First-principles data

SiO on (110)-oriented tetragonal MoSi2 with a mixed Mo/Si terminating layer was studied in RPBE//rev-vdW-DF2 (remark: the same calculation in rev-vdW-DF2 missed its lab check), where its adsorption energy (negative if bound) equals -1.72 eV and its formation energy (against H2O(g), SiH4(g) and H2(g)) equals -0.36 eV.
clean NiAl(110) with adsorbed MoO2Cl2 (1.08 intact molecules per nm²) was studied in vdW-DF2 (remark: the same calculation in r2SCAN+rVV10 missed its lab check), where its adsorption energy (negative if bound) equals -1.82 eV.
HNEtMe adsorbed on fluorinated α-Al2O3(0001), with 15.3 bridging F per nm² (coverage 0.73 per nm², intact) was studied in rev-vdW-DF2//r2SCAN+rVV10 (remark: not checked against measurements), where its adsorption energy (negative if bound) equals -0.33 eV.
Within ωB97M-V//r2SCAN+rVV10, NH2 adsorbed on bare Si(100), with buckled dimers (p(2×2)) (coverage 0.85 per nm², intact) (remark: the same calculation in r2SCAN+rVV10 missed its lab check) is found to have an adsorption energy (negative if bound) of -3.78 eV.
Within RPBE//rev-vdW-DF2, CH3NCCH2(ads) on Al3Sc(111) with Al/Sc termination (remark: the same calculation in rev-vdW-DF2 missed its lab check) is found to have an adsorption energy (negative if bound) of -1.40 eV and a formation energy (against CH4(g), NH3(g) and H2(g)) of 3.97 eV.
Within r2SCAN+rVV10, clean MgO(100) with adsorbed H2O (0.71 intact molecules per nm²) is found to have an adsorption energy (negative if bound) of -0.65 eV.
Within rev-vdW-DF2, HfCl4 on Ru(0001) precovered with 0.25 ML O in hcp sites, (2×2) cell (0.99 intact molecules per nm²) (remark: not checked against measurements) is found to have an adsorption energy (negative if bound) of -2.34 eV.
MeCHO adsorbed on bare β-Mo2N(001) (0.69 intact molecules per nm²) was studied in rev-vdW-DF2 (remark: the same calculation in r2SCAN+rVV10 missed its lab check; the surface is metastable, as it has a lower form), where its adsorption energy (negative if bound) equals -2.00 eV.
Within vdW-DF2, Ir(acac)3 adsorbed on bare Ir(111) (coverage 0.63 per nm², intact) (remark: the same calculation in r2SCAN+rVV10 missed its lab check) is found to have an adsorption energy (negative if bound) of 0.34 eV.
GaMe3 adsorbed on fluorinated β-Ga2O3(010), with 2.9 terminal F and 8.7 bridging F per nm² (0.73 intact molecules per nm²) was studied in RPBE-D3//r2SCAN+rVV10 (remark: not checked against measurements; partly dissociated, with a bond stretched by over 18%; the surface is metastable, as it has a lower form; at best metastable, as a reacted form is lower in r2SCAN+rVV10), where its adsorption energy (negative if bound) equals -0.94 eV.
CH3Br* on Si-terminated NbSi2(10-12) was studied in optB88-vdW//rev-vdW-DF2 (remark: the same calculation in rev-vdW-DF2 missed its lab check), where its adsorption energy (negative if bound) equals -0.53 eV and its formation energy (against CH4(g), HBr(g) and H2(g)) equals 0.20 eV.
Within optB88-vdW//rev-vdW-DF2, the CH3NC(CH3)NCO adsorbate on Cu(111) (remark: the same calculation in rev-vdW-DF2 missed its lab check) is found to have an adsorption energy (negative if bound) of -1.26 eV and a formation energy (against CH4(g), NH3(g), H2O(g) and H2(g)) of 5.15 eV.